Computed values

a free-standing (100) film of 6 cation layers cut from antipolar orthorhombic (Pbca) HfO2, indexed on a 10.0 × 5.2 × 5.0 Å cell, in-plane lattice relaxed, with areas as cut, bare
functional: r²SCAN+rVV10
remark: not checked against measurements
average nearest-neighbour bond length in cation plane 1 counted inwards from the surface (mean of upper and lower faces): 2.075 Å
average nearest-neighbour bond length in cation plane 2 counted inwards from the surface (mean of upper and lower faces): 2.130 Å
average nearest-neighbour bond length in cation plane 3 counted inwards from the surface (mean of upper and lower faces): 2.136 Å

a free-standing (011) film of 8 cation layers cut from polar orthorhombic (Pca21) ZrO2, polar axis c, at -1.5% biaxial strain, bare, faces named by its polarization as cut
functional: r²SCAN+rVV10
remark: not checked against measurements; the film left that phase as it relaxed, and what it became depends on the search
average bond length d_avg in cation layer 1 counted from the face on the positive side of the polarization: 2.112 Å
average bond length d_avg in cation layer 2 counted from the face on the positive side of the polarization: 2.140 Å
average bond length d_avg in cation layer 3 counted from the face on the positive side of the polarization: 2.124 Å
average bond length d_avg in cation layer 4 counted from the face on the positive side of the polarization: 2.131 Å
average bond length d_avg in cation layer 5 counted from the face on the positive side of the polarization: 2.131 Å
average bond length d_avg in cation layer 6 counted from the face on the positive side of the polarization: 2.124 Å